ωB97M-V//ωB97X-D3(BJ) gives gaseous RuH2(CO)3⁺ (rearranged, cation of: tricarbonyldihydridoruthenium) a spin multiplicity of the lowest electronic state of 2. DFT-LDA gives perovskite-type SrTiO₃ in which germanium replaces 1 of the titanium atoms in 8 formula units (stress-free, space group R-3, pseudocubic axes a ≤ b ≤ c) (remark: not checked against measurements; functionals disagree on whether it's polar; its symmetry isn't settled; omits the quantum motion that keeps real SrTiO3 non-polar; includes local shifts around the defects) an ionic polarization P_ion (nominal charges) of 0.0 μC cm⁻². B3LYP-D4/C-PCM with no outer waters predicts that [W(OH)₅(H₂O)]- (solvent: water) (distorted octahedral, triplet) has a highest ν_harm of 3815 cm^-1. PBEsol at r2SCAN's lattice gives a complex of interstitial C and Al at the Si position in 4H-carborundum (4H polytype, charge 0, Cs symmetry) a bond length r(C–C) in the defect center of 1.298 Å. r2SCAN ΔSCF on r2SCAN+rVV10 geometries gives an O atom (in C6H15O3Si; bonded to C and Si; one of 2 alike) of reacted Si(OEt)4 (split into C6H15O3Si (on Si) and C2H5O (on Si)) on bare Si(100) slab with p(2×2) dimer buckling (coverage 0.85 per nm²) (remark: its lab check passed, but had no case like this; other products may be lower) an O 1s BE (vs. E_vac of the adsorbate-free surface, one-point calibration to experiment) of 537.84 eV. DFT-LDA predicts that polar Pca2₁ HfO₂ containing Sr on 3.12% of cation sites together with compensating O-site vacancies on 1.56% of O sites ((111) film at +2% biaxial strain, one quasi-random Hf31SrO63 cell, uniform polarization reversal with oxygen crossing the cation planes, through Pbcm) (remark: the same calculation in r2SCAN+rVV10 missed its lab check; real films switch at far lower fields) has a homogeneous-switching coercive field from the path's steepest slope, forward of 21.7 MV/cm and an E_c,int from the path's maximum slope, backward direction of 19.2 MV/cm. r2SCAN with HSE06 band edges predicts that Cr at the Hf position in tetragonal hafnium(IV) oxide (space group P4₂/nmc, no. 137) (remark: such peaks were too low in GaN; this method missed its lab check on levels) has a PL peak position for radiative electron capture by the 0 charge state of 1.91 eV. r2SCAN+rVV10 predicts that the reaction O-[C3H9Si]* + MoOCl4 → O-MoOCl3* + [C3H9Si]Cl at a full inhibitor layer of (dimethylamino)trimethylsilane (bound by SiMe3(NMe2) + H* → SiC3H9* + C2H7N; 2.8 per nm²), less one molecule per cell, on amorphous SiO₂ surface bearing 4.1 OH groups per nm² (1.45 nm² cell) (remark: not checked against measurements; one patch of a glass that a learned potential made; the slab has a lower form) has a reaction energy with the products still adsorbed, referenced to the separated reactants of -0.25 eV and a ΔE_rxn (separated reactants → separated products) of -0.05 eV. r2SCAN+rVV10 predicts that the reaction N-SiH2(NEt2)* + H → N-SiH(NEt2)* + H2 (hydrogen abstraction by a radical; following N-H* + SiH2(NEt2)2 → N-SiH2(NEt2)* + HNEt2; the grafted Si is bonded to one NH of the surface) on β-Si₃N₄(0001) terminated with 6.0 NH₂ and 6.0 NH groups per nm² (1.50 nm² cell) (remark: not checked against measurements) has a ΔE_rxn (separated reactants → separated products) of -0.69 eV, an energy change on going from infinitely separated reactants to surface-bound products, before any desorb of -0.75 eV and a desorption energy E_des of the gaseous product of 0.06 eV. LC-ωPBE-D3(BJ)/SMD//B3LYP-D4 gives the Ge-N bond-breaking reaction in wet etching of an oxidized germanium nitride surface (modeled as the cluster Ge(OH)₃-NH₂) by aqueous H₃PO₄ (3 further explicit waters, etchant at 1 mol/L, associative path) (remark: this method missed its lab check) a free energy of activation ΔG_act (25 °C, max. rise from reactants or any prior minimum) of 45.5 kJ/mol and a log10(k_Eyring/s⁻¹) per bond at 25 °C with 1 mol/L etchant of 4.8. HSE06 on r2SCAN geometries predicts that an extra Al atom in ordinary-density amorphous SiO₂ built by bond switching (Fermi level at mid-gap) (remark: not checked against measurements; the glass is a bond-switching model) has a thermodynamically stable charge state of 1 e. HSE06 on r2SCAN geometries gives an In atom (bonded to 6 O; 2.51 Å from the defect) at interstitial H (charge -1; as a hydroxyl; nearest metals In at 2.5 Å, In at 2.5 Å, In at 2.6 Å, Zn at 2.9 Å and Ga at 3.1 Å) in InGaZnO₄ in the amorphous phase (remark: such values missed their lab check, which had only other elements; a learned potential made the glass; metals trap two of the electrons, and in HSE06 such forms are almost never as stable as charge +1; includes a lasting rearrangement of the glass) a ¹¹⁵In C_Q of 143 MHz. ωB97M-V//ωB97X-D3(BJ) predicts that the gas-phase dissociative ionization e⁻ + CH2SiMe3 → CH3Si(CH2)CH3 + CH3⁺ + 2 e⁻ (parent molecule: trimethylsilylmethyl radical) (remark: not checked against measurements) has a thermochemical threshold E_th(0 K) of 12.04 eV. HSE06 hybrid DFT predicts that a N-on-Al antisite in aluminium nitride (charge +1, spin 1/2, about Cs symmetry, nucleus: Al with 4 N at 1.86 to 1.98 Å, 2.85 Å from the atom with the most spin, mean of 2 alike) has a ²⁷Al C_Q of 7.96 MHz, a η_Q of 0.55, a Voronoi spin population of the atom of 0.007 electrons, a s-orbital spin population in the atom's PAW sphere of 0.001 electrons, a p-projected spin magnetization within the atom's PAW sphere of 0.002 electrons and a d-projected spin magnetization within the atom's PAW sphere of 0.001 electrons. RPBE ΔSCF on r2SCAN+rVV10 geometries predicts that a surface O atom (bonded to 3 Ti, and to Al of the adsorbate; 0.1 Å above the adsorbate-free surface's top heavy atom) beside intact adsorbed AlCl3 on (111) face of TiN with a full O adlayer, one-third H-capped, occupying the positions of the missing next N layer (coverage 1.08 per nm²) (remark: its lab check passed, but had no case like this; an idealized termination) has an O 1s core-level binding energy relative to E_F (calibrated against one experimental peak) of 531.15 eV. optB88-vdW//rev-vdW-DF2 gives Mo(CH₂CHCHCH₂)₂(ads) on Mo(110) (remark: the same calculation in rev-vdW-DF2 missed its lab check) a formation energy E_f with respect to solid molybdenum and gaseous CH₄ and H₂ of 5.12 eV.